First-principles data

SrCaPtCu (space group No. 216)
functional: r²SCAN
density of states within about 0.2 eV of the Fermi energy: 0.521 states/eV per atom
mean Fermi speed: 6.113 10⁵ m/s
unscreened plasma energy averaged over polarisation directions: 5.120 eV
direction-averaged ρλ: 13.27 10⁻¹⁶ Ω m²

Ba3NF3 (space group No. 221)
functional: GGA-PBEsol
atomic volume: 23.2 Å3/atom